Simulation summary

According to PBE, rhombohedral InGaPSb in R3m has a unit-cell parameter a of 4.286 Å, a lattice constant c of 21.43 Å, a theoretical density of 4.929 g/cm3, a ⟨d_NN⟩ of 2.594 Å, a shortest Ga nearest-neighbour distance of 2.558 Å and a maximum distance from Ga to its first-shell neighbors of 2.693 Å. At the PBE level, trigonal CdMg2As2 in P-3m1 shows a theoretical density of 4.568 g/cm3, a ⟨d_NN⟩ of 2.717 Å, a unit-cell parameter a of 4.364 Å, a lattice constant c of 6.852 Å and a mean distance d_avg of the 6 nearest atoms from the Cd site of 3.005 Å. At the HSE06 level, a 2D sheet of TiS2 (constrained to the SnS2 lattice) shows a calculated band gap of 1.5 eV. At the PBEsol+D3(BJ) level, tetragonal Li6O2ClBr in P4/mmm (remark: doubtful) shows an average electron effective mass of 0.41 m₀. At the LDA level, SnSrTi2O6 in Fm-3m shows a bulk modulus B_0 of 203 GPa. At the PET-OMat-S (machine-learned potential) level, orthorhombic RuNbO4 in Cmmm shows a VRH shear modulus G of 78.61 GPa and a modulus of elasticity (Hill average) of 210.3 GPa. According to PBEsol, trigonal CdMgSSe in P3m1 has a volume per atom of 25 Å3/atom. According to PET-OMat-S (machine-learned potential), cubic Cs2LiInBr6 in Fm-3m (at p = 1.5 GPa) has a volume per atom of 32 Å3/atom. At the PBE level, monoclinic SnGeSiTe6 in Cc shows a direction-averaged hole mass m_h (harmonic mean) of 0.396 m₀. At the MACE-MPA-0 (machine-learned potential) level, orthorhombic Ti5TaO10 in Amm2 (remark: without LO-TO splitting) shows an ω_max(Γ) of 581 cm⁻¹. At the PBEsol level, macedonite (PbTiO3) (at p = 16 GPa) (remark: doubtful) shows an average electron effective mass of 0.63 m₀. At the PBE level, a 2D sheet of MoS2 (strained +1.2% along both in-plane axes) shows a calculated smallest valence-to-conduction band gap at the same k-point of 1.551 eV. At the PBEsol level, a 2D sheet of VSeTe (constrained to the MoSeTe lattice) (remark: doubtful) shows a workfunction of 4.9 eV. According to PBEsol, hexagonal Ti3AlC2 in P63/mmc (uniaxial [0001] strain of +3%) has a volume per atom of 13 Å3/atom. According to vdW-DF-C09, monoclinic Co2Ag2In3Al3 in Pm (-4.5% biaxial (001) strain at constant perpendicular cell length) (remark: doubtful) has a density of states N(E) averaged over approximately E_F ± 0.2 eV of 0.304 states/eV per atom and an E_strain of 61.26 meV/atom. According to PBEsol, cubic TiSiO4 in F-43m has an average electron effective mass of 3.71 m₀.